First-principles data

Q: What does LAK with a full core hole on r²SCAN geometries give for an O atom (neighbours Ga at 1.85 Å (which has 4 O), Ga at 1.85 Å (4 O), Ga at 1.93 Å (5 O)) in Ga2O3 in the amorphous state (pristine, quenched model 3, 1 eV broadening, energies calibrated against the measured ZnO peak) (remark: not checked against measurements; a learned potential made the glass)?
A: The O K-edge XAS peak cross-section (1st of 4 peaks) is 1.27 Mb, the σ_abs at O K-edge peak 2 of 4 is 0.96 Mb, the O K-edge XAS peak height (absolute cross section, 3rd of 4 peaks) is 0.95 Mb and the oxygen K-edge X-ray absorption cross section at peak 4 of 4 is 0.47 Mb.

Q: What does ωB97X-D3(BJ) give for gaseous Si(nBu)F3⁻ (doublet, anion of: butyltrifluorosilane) (remark: the ion is at best metastable)?
A: The zero-point vibrational energy (ZPVE) is 3.552 eV.

Task: estimate the r²SCAN with a full core hole result for an O atom (neighbours In at 2.03 Å (which has 6 O), In at 2.06 Å (5 O), In at 2.11 Å (6 O)) in In2O3 in the amorphous state (pristine, quenched model 3, 1 eV broadening, energies calibrated against the measured ZnO peak) (remark: such values missed their lab check; a learned potential made the glass).
Answer: O K-edge absorption onset at a cross section of 0.25 Mb 531.18 eV, O K-edge absorption centroid position in the 528–548 eV window 538.30 eV, location of the 1st of 2 maxima in the O K-edge absorption cross-section 533.0 eV and energy of the 2nd of 2 maxima in the oxygen K-edge X-ray absorption spectrum 539.0 eV

Q: What does r²SCAN ΔSCF give for the B-F pair (B_Ge–F_i) in Ge (at the measured lattice, charge 0, atom: Ge with 1 F at 1.97 Å and 3 Ge at 2.42 to 2.43 Å, 2.0 Å from the defect) (remark: such values missed their lab check; one k-point can split like atoms by about 0.3 eV)?
A: The Ge 2p binding energy shift with respect to the pristine bulk is 0.82 eV, the initial-state contribution to the Ge 2p core-level shift relative to the perfect crystal is 0.78 eV and the final-state contribution to the Ge 2p core-level shift relative to the perfect crystal is 0.04 eV.

Q: What does r²SCAN+rVV10 give for the reaction PH3(g) → PH2* + H* (dissociative adsorption; PH2 goes to the Ga atom and H to the As atom) at two bonded surface atoms (bare Ga and bare As) on clean (110) face of Al0.5Ga0.5As (1.36 nm² simulation cell) (remark: one random arrangement of the alloy)?
A: The TS distance between the P and Ga atoms that become bonded is 2.37 Å, the TS distance between the H and As atoms that become bonded is 1.74 Å, the d(P–H) at the TS (bond cleaved) is 1.83 Å and the lower bound on the imaginary frequency of the transition state is 861 cm⁻¹.

Task: estimate the ωB97M-V/SMD//B3LYP-D4 result for the second intermediate in the aqueous cleavage of the Ga-O bond of [Ga(OH)3-OSi(OH)3]⁻ (a cluster model of a silicate of Ga) by H3PO4 (3 further explicit waters, etchant at 1 mol/L, a path on which the metal first binds the new group; at this point: with the bond whole and a new group other than water on the metal).
Answer: bond order (Wiberg) of the Ga–O linkage to the departing fragment 0.30, intrinsic atomic orbital (IAO) charge on the Ga center 1.32 e and net atomic charge of the leaving O from IAO population analysis -0.85 e

Task: estimate the PBEsol on HSE06 geometries result for the C-H pair (C_Al–H_i) in corundum (Al2O3) (charge +1, spin 1/2, about C1 symmetry, nucleus: O with 1 C at 1.40 Å and 1 Al at 1.99 Å, 1.4 Å from the atom with the most spin) (remark: this charge is never the stable one).
Answer: a_iso(¹⁷O) -14.2 MHz, A_dip(¹⁷O) (A∥ = A_iso + 2A_dip) -12.3 MHz, ¹⁷O C_Q -8.05 MHz and Voronoi atomic spin population ρ 0.064 electrons

Q: What does transition-state theory on rev-vdW-DF2//r²SCAN+rVV10 give for the reaction OH* + EtSH → SEt* + H2O (EtSH = ethanethiol) on a-SiO2 with a surface OH coverage of 4.1 per nm² (surface cell area 1.45 nm², p = 10 Pa) (remark: this method missed its lab check on sticking probabilities; one patch of a glass that a learned potential made; the slab has a lower form)?
A: The k_B T² d ln k/dT for the reaction from the adsorbed state at 250 °C is 1.76 eV, the log10 of the first-order rate constant for reaction of the adsorbed species, in s⁻¹, at 250 °C is -5.5, the log10 of the reverse rate constant in s⁻¹ at 250 °C is 7.3 and the log10 of the reaction probability per impingement at T = 250 °C is -15.1.

Task: estimate the PBE0-D3(BJ)//ωB97X-D3(BJ) result for the reactant complex (RC) for the abstraction ScBr3(g) + H(g) → ScBr2(g) + HBr(g) (doublet state) (remark: not checked against measurements).
Answer: relative enthalpy at 298 K (vs. separated reactants) -36.5 kJ/mol

Task: estimate the r²SCAN+rVV10 result for an inhibitor layer of phenol (bound by phenol → C6H5O* + ½ H2) on clean Cu(111) (A = 1.48 nm², θ = 0.7 molecules nm⁻²).
Answer: surface work function 4.50 eV

Q: What does HSE give for Al at the Zr position in monoclinic ZrO2 [P21/c, no. 14] (q = +1, S = 1, approximate C1 symmetry) (remark: a lower, rearranged state exists)?
A: The total spin population on the Al atoms is -0.01 electrons, the total spin population on the O atoms is 2.07 electrons and the total spin population on the Zr atoms is -0.06 electrons.

Task: estimate the PBE0-D3(BJ) result for the gas-phase reaction Zn(OMe)2 + HF → ZnF(OMe) + MeOH (remark: not checked against measurements).
Answer: 298 K reaction enthalpy -35.8 kJ/mol and entropy of reaction at 298 K and 1 bar 15 J/(mol K)

Task: estimate the r²SCAN + T-matrix and Boltzmann transport result for Ca at the Hf position in monoclinic HfO2 [P21/c, no. 14] (charge state -2, free-carrier scattering neglected, defect concentration 1 × 10²⁰ cm⁻³, directionally averaged) (remark: this method missed its lab check on dopants that give free carriers; the defect's scattering is probably a little low; the host's anharmonic force constants fit less well than usual).
Answer: LTC at 300 K with a 20 nm boundary MFP 4.84 W/(m·K), LTC at 300 K with a 100 nm boundary MFP 7.40 W/(m·K) and LTC at 300 K with a 1000 nm boundary MFP 10.3 W/(m·K)

Q: What does r²SCAN+rVV10 give for wurtzite AlN with La on 33.3% of the cation sites ((0001) film at -3% biaxial strain, one quasi-random Al32La16N48 cell, single domain) (remark: functionals disagree widely)?
A: The frozen-ion piezoelectric constant e33 is -0.83 C/m2 and the piezoelectric tensor component e33, internal-displacement contribution is 1.15 C/m2.

Q: What does HSE06 on r²SCAN geometries give for a Ga atom (bonded to 4 O at 1.81 to 1.90 Å) (the higher in coupling of 2 such) in amorphous InGaZnO4 of low density (4.75 g/cm³) (defect-free, quenched sample 8) (remark: such values missed their lab check; a learned potential made the glass)?
A: The ⁷¹Ga C_Q is 27.1 MHz.

Q: What does RPBE on rescaled r²SCAN geometries give for a substrate-free layer, 0.32 nm thick, parallel to the (001) plane of RhSi [Pnma, no. 62] (4 atomic planes, both surfaces ending in Si 0.93 Å above the adjacent Rh plane as cut) (remark: the relaxation wasn't fully converged; functionals differ widely on its moments)?
A: The N(E_F) is 1.18 states/(eV atom).

Task: estimate the r²SCAN-D4/SMD//B3LYP-D4 result for the aqueous cleavage of the Si-O bond of SiH3-OH by F⁻ (3 further explicit waters, etchant at 1 mol/L, associative path) (remark: this method missed its lab check; rough, as its top isn't a saddle).
Answer: activation free energy at 25 °C (largest rise from the reactants or any earlier minimum) 77.3 kJ/mol and log10 of the Eyring rate constant per bond (s⁻¹) at 25 °C and 1 M etchant -0.8

Task: estimate the CCSD(T)//ωB97X-D3(BJ) result for the gas-phase dissociative electron attachment e⁻ + MeCpH → C5H5⁻ (SMILES [C]1=CC=CC1) + CH3 (parent molecule: 1-methylcyclopentadiene) (remark: not checked against measurements).
Answer: thermochemical onset at 0 K 3.33 eV

Task: estimate the ωB97M-V//r²SCAN+rVV10 result for (cyclopentadienyl)tris(dimethylamido)hafnium adsorbed on a full inhibitor layer of 1,2,4-triazole (bound by triazole + NH2* → C2H2N3* + NH3; 3.4 per nm²) on non-crystalline Si3N4 with 4.3 surface NH2 and 4.3 surface NH per square nanometer (1.16 nm² periodic slab model) (remark: not checked against measurements; one patch of a glass that a learned potential made; the slab has a lower form).
Answer: E_ads of the molecule (negative = bound) -0.98 eV

Q: What does RPBE + harmonic transition-state theory on rescaled rev-vdW-DF2 geometries and vibrations give for C out-diffusion at the stepped Mo(321) surface (absorbed C (up to 2.15 Å deep) to adsorbed, each in its lowest-energy site, 1.8 atoms/nm²)?
A: The log₁₀ k (T = 200 °C, k in s⁻¹) is 3.2, the log₁₀ k (T = 300 °C, k in s⁻¹) is 5.0 and the log₁₀ k (T = 400 °C, k in s⁻¹) is 6.2.

Task: estimate the r²SCAN ΔSCF result for a Ti atom (bonded to 3 N at 2.05 to 2.08 Å and 1 O at 2.24 Å; in the electrode's outer plane that the polarization points away from) in a stack of TiN(111)/Hf0.5Zr0.5O2/TiN(111) heterostructure with an orthorhombic Hf0.5Zr0.5O2 layer (remark: atoms' shifts narrowly missed their lab check; one small model of the interface; the stack's own moments are left out).
Answer: binding energy of the titanium 2p3/2 core level from the Fermi energy, calibrated using one experimental line 454.54 eV and E_B(Ti 2p) − mean E_B(Ti 2p, electrode interior) -0.58 eV

Task: estimate the HSE result for a vacant N lattice site in AlN (net charge +3 e) (remark: a lower structure may have been missed; this charge state may not be the stable one).
Answer: vacancy–Al distance (3 nearest Al atoms) 2.28 Å and radial distance r from the vacancy to its 4th nearest aluminum atom 2.56 Å

Task: estimate the G₀W₀@r²SCAN + r²SCAN relaxation energies result for a B interstitial defect in YAl3N4 [Cm, no. 8] (alloy with ordered site occupancies) (remark: a charge may not be stable; a lower state may be missing; the host's gap may be too narrow; not converged with the cell's size; not checked against measurements).
Answer: ε(-1/-2) − E_v 3.86 eV

Q: What does r²SCAN+rVV10//rev-vdW-DF2 give for C6H6(ads) on Mo3Si(110) with Si termination (remark: the same calculation in rev-vdW-DF2 missed its lab check on binding energies)?
A: The G_ads (harmonic), 10 Pa, 200 °C is 0.53 eV, the G_ads (harmonic), 10 Pa, 300 °C is 0.75 eV and the G_ads (harmonic), 10 Pa, 400 °C is 0.96 eV.